First-principles data

LDA predicts that ordered AgGaTe0.25S0.25Se1.5 [P1] (remark: doubtful: it includes the strain energy of another functional's geometry) has an Ag2Ga2SSe3–Ag2Ga2TeSe3 mixing energy (P1 endmembers as reference) of -10.94 meV/atom.